Simulation summary

Within r²SCAN, Ir4Zn3Ga in #139 is found to have a Bader partial charge averaged over Ir sites of -0.69 e, a Bader partial charge averaged over Zn sites of 0.63 e and a Bader partial charge averaged over Ga sites of 0.87 e.
CaAl2Si2-type BaCd2As2 was studied in r2SCAN+rVV10, where its Bader partial charge averaged over Ba sites equals 1.33 e, its Bader partial charge averaged over Cd sites equals 0.49 e and its Bader partial charge averaged over As sites equals -1.15 e.
C12H18F4O6 in P21212 was studied in r2SCAN+rVV10, where its Bader partial charge averaged over C sites equals 0.65 e, its Bader partial charge averaged over H sites equals 0.11 e, its Bader partial charge averaged over O sites equals -1.19 e and its Bader partial charge averaged over F sites equals -0.68 e.
Within r²SCAN, δ-gadolinium disilicate in #62 is found to have a Bader partial charge averaged over Gd sites of 2.27 e, a Bader partial charge averaged over Si sites of 3.31 e and a Bader partial charge averaged over O sites of -1.59 e.
Ta2CoAs in Amm2 was studied in r²SCAN, where its Bader partial charge averaged over Ta sites equals 0.98 e, its Bader partial charge averaged over Co sites equals -0.72 e and its Bader partial charge averaged over As sites equals -1.23 e.
FeGeOTe in #129 was studied in r²SCAN, where its Bader partial charge averaged over Fe sites equals 1.36 e, its Bader partial charge averaged over Ge sites equals 0.33 e, its Bader partial charge averaged over O sites equals -1.30 e and its Bader partial charge averaged over Te sites equals -0.38 e.
Ca2Cu4InSn3 in P-4m2 was studied in r²SCAN, where its Bader partial charge averaged over Ca sites equals 1.42 e, its Bader partial charge averaged over Cu sites equals -0.46 e, its Bader partial charge averaged over In sites equals 0.01 e and its Bader partial charge averaged over Sn sites equals -0.34 e.
Within r²SCAN, BaSr2In6O12 in P-6 is found to have a Bader partial charge averaged over Ba sites of 1.56 e, a Bader partial charge averaged over Sr sites of 1.58 e, a Bader partial charge averaged over In sites of 1.91 e and a Bader partial charge averaged over O sites of -1.35 e.
Within r²SCAN, CaAu5 in #216 is found to have a Bader partial charge averaged over Ca sites of 1.50 e and a Bader partial charge averaged over Au sites of -0.30 e.
(NH4)4(CO3)(HCO3)2·H2O in #42 was studied in r2SCAN+rVV10, where its Bader partial charge averaged over C sites equals 2.36 e, its Bader partial charge averaged over H sites equals 0.53 e, its Bader partial charge averaged over O sites equals -1.29 e and its Bader partial charge averaged over N sites equals -1.21 e.
Within r²SCAN, Ca2BN2Cl in #62 is found to have a Bader partial charge averaged over Ca sites of 1.56 e, a Bader partial charge averaged over B sites of 2.13 e, a Bader partial charge averaged over N sites of -2.20 e and a Bader partial charge averaged over Cl sites of -0.84 e.
LaRhPdIn2 in #129 was studied in r²SCAN, where its Bader partial charge averaged over La sites equals 1.61 e, its Bader partial charge averaged over Rh sites equals -0.91 e, its Bader partial charge averaged over Pd sites equals -1.10 e and its Bader partial charge averaged over In sites equals 0.20 e.
Tl2AgMoCl6 in #166 was studied in r2SCAN+U+rVV10, where its Bader partial charge averaged over Tl sites equals 0.80 e, its Bader partial charge averaged over Ag sites equals 0.65 e, its Bader partial charge averaged over Mo sites equals 1.72 e and its Bader partial charge averaged over Cl sites equals -0.66 e.
Within r²SCAN, Ir2In2Ga in #72 is found to have a Bader partial charge averaged over Ir sites of -1.00 e, a Bader partial charge averaged over In sites of 0.70 e and a Bader partial charge averaged over Ga sites of 0.61 e.
Within r²SCAN, MnFe in Cm is found to have a Bader partial charge averaged over Mn sites of 0.18 e and a Bader partial charge averaged over Fe sites of -0.18 e.
Within r2SCAN+U, Mg30MnFeO32 in #123 is found to have a Bader partial charge averaged over Mg sites of 1.74 e, a Bader partial charge averaged over Mn sites of 1.46 e, a Bader partial charge averaged over Fe sites of 1.39 e and a Bader partial charge averaged over O sites of -1.72 e.
CuAu6Zn in #123 was studied in r²SCAN, where its Bader partial charge averaged over Cu sites equals 0.41 e, its Bader partial charge averaged over Au sites equals -0.19 e and its Bader partial charge averaged over Zn sites equals 0.71 e.
Within r2SCAN+rVV10, La12Co5Pt in #12 is found to have a Bader partial charge averaged over La sites of 0.80 e, a Bader partial charge averaged over Co sites of -1.54 e and a Bader partial charge averaged over Pt sites of -1.88 e.
Mn2FeIrP2 in #26 was studied in r²SCAN, where its Bader partial charge averaged over Mn sites equals 0.93 e, its Bader partial charge averaged over Fe sites equals 0.23 e, its Bader partial charge averaged over Ir sites equals -0.76 e and its Bader partial charge averaged over P sites equals -0.66 e.
Within r²SCAN, AgGe2AsS6 in #15 is found to have a Bader partial charge averaged over Ag sites of 0.48 e, a Bader partial charge averaged over Ge sites of 1.38 e, a Bader partial charge averaged over As sites of 0.93 e and a Bader partial charge averaged over S sites of -0.70 e.
Within r²SCAN, BaCa2Au4 in Immm is found to have a Bader partial charge averaged over Ba sites of 1.35 e, a Bader partial charge averaged over Ca sites of 1.42 e and a Bader partial charge averaged over Au sites of -1.05 e.
C16H15F6N2P in #2 was studied in r2SCAN+rVV10, where its Bader partial charge averaged over C sites equals 0.14 e, its Bader partial charge averaged over H sites equals 0.10 e, its Bader partial charge averaged over P sites equals 3.99 e, its Bader partial charge averaged over N sites equals -1.34 e and its Bader partial charge averaged over F sites equals -0.83 e.
Ti4Rh3Pd in #51 was studied in r²SCAN, where its Bader partial charge averaged over Ti sites equals 1.41 e, its Bader partial charge averaged over Rh sites equals -1.46 e and its Bader partial charge averaged over Pd sites equals -1.27 e.
Within r2SCAN+rVV10, Sr2CdAsP in #36 is found to have a Bader partial charge averaged over Sr sites of 1.42 e, a Bader partial charge averaged over Cd sites of 0.31 e, a Bader partial charge averaged over As sites of -1.59 e and a Bader partial charge averaged over P sites of -1.55 e.
LaPd4Pt2 in #139 was studied in r²SCAN, where its Bader partial charge averaged over La sites equals 1.66 e, its Bader partial charge averaged over Pd sites equals -0.22 e and its Bader partial charge averaged over Pt sites equals -0.38 e.
Within r²SCAN, Cu4Au3Al in #71 is found to have a Bader partial charge averaged over Cu sites of 0.20 e, a Bader partial charge averaged over Au sites of -0.89 e and a Bader partial charge averaged over Al sites of 1.85 e.
Tl9CmTe6 in I4/m was studied in r2SCAN+rVV10, where its Bader partial charge averaged over Tl sites equals 0.39 e, its ⟨q_Bader⟩(Cm) equals 1.62 e and its Bader partial charge averaged over Te sites equals -0.86 e.
Within r2SCAN+rVV10, Pb5Cu2Cl12 in #12 is found to have a Bader partial charge averaged over Pb sites of 1.35 e, a Bader partial charge averaged over Cu sites of 0.69 e and a Bader partial charge averaged over Cl sites of -0.68 e.
Within r2SCAN+U, KNp(SO4)2 in #2 is found to have a Bader partial charge averaged over K sites of 0.90 e, a Bader partial charge averaged over Np sites of 2.36 e, a Bader partial charge averaged over S sites of 4.08 e and a Bader partial charge averaged over O sites of -1.43 e.
Bi2Sn2Te2S3 in #164 was studied in r2SCAN+rVV10, where its Bader partial charge averaged over Bi sites equals 0.92 e, its Bader partial charge averaged over Sn sites equals 1.07 e, its Bader partial charge averaged over Te sites equals -0.44 e and its Bader partial charge averaged over S sites equals -1.04 e.
Within r2SCAN+U, Mn3(AsO4)2 in P21/c is found to have a Bader partial charge averaged over Mn sites of 1.58 e, a Bader partial charge averaged over As sites of 2.82 e and a Bader partial charge averaged over O sites of -1.30 e.
Tl2B2Se7 in #15 was studied in r2SCAN+rVV10, where its Bader partial charge averaged over Tl sites equals 0.60 e, its Bader partial charge averaged over B sites equals 0.86 e and its Bader partial charge averaged over Se sites equals -0.42 e.